Crystal & Space group & Functional & B_0 [GPa] \\
\hline
Pb2CaBiBr2Cl & P4/mmm & GGA-PBEsol & 33 \\
Ba4SbAs3O14 & C2/m & GGA-PBEsol & 137 \\
Rb2SeCl6 & Fm-3m & GGA-PBEsol & 14 \\
TaVCo2Sb2 & P-4m2 & MACE-MPA-0 (machine-learned potential) & 163 \\
TiAgZn & P-6m2 & GGA-PBEsol & 123 \\
K2SBr6 & Fm-3m & PET-MAD-S 1.6 (machine-learned potential) & 15 \\
Mg3Cu2Tl & P4/mmm & PET-OMAD-S (machine-learned potential) & 52 \\
Hf3Ga & Pm-3n & GGA-PBEsol & 120 \\